Calculated properties

| Compound | Symmetry | Theory | Calculated photodiode Eg [eV] |
|---|---|---|---|
| SrCa5O6 | No. 12 | HSE06, with r²SCAN's spin-orbit correction | 5.18 |